initially bare NiSi(010), in the setting Pnma, whose b is the shortest axis, after adsorbing 3.5 O per nm² (1.13 nm² cell) was studied in r²SCAN+rVV10 (remark: a rebuilt layer, which a real surface needn't reach; from a provisional projection; the starting surface has a lower form), where its mean ICOHP for O-Si pairs where the added O binds to 2 Si equals -7.48 eV and its mean oxygen–silicon bond order (ICOBI) for added oxygen bound to 2 Si equals 0.72.
initially bare Si-Co-Si-trilayer-terminated CoSi2(111) after adsorption of 24.6 O per nm² (lateral cell area of 1.10 nm²) was studied in r²SCAN+rVV10 (remark: a rebuilt layer, which a real surface needn't reach; from a provisional projection; the slab may be too thin), where its mean ICOHP for O-Si pairs where the added O binds to 2 Si equals -9.00 eV and its mean oxygen–silicon bond order (ICOBI) for added oxygen bound to 2 Si equals 0.76.